Computed values

a shorted capacitor of wurtzite AlN (0001) between Pt(111) electrodes, 8 cation planes thick, fcc Pt strained to fit the film, abrupt single-domain model, with 1 N removed and 1 O added for each outermost cation at its top interface, polarized toward the top interface by PBEsol with a finer k-mesh on r²SCAN+rVV10 geometries (remark: not checked against measurements; an electrode reconstructed; an electrode reconstructed in the reference capacitor; includes any change in the interface's reconstruction) -> ΔE relative to the stoichiometric interface, N<sub>2</sub> and O<sub>2</sub> references at 0 K, uncorrected -2.42 eV per N replaced